With r2SCAN+U, we obtain for Li2VO6P (Pna2_1) (species: HF) an energy released on HF uptake of 1.01 eV per molecule and a first-step HF uptake by mass of 13.9 %.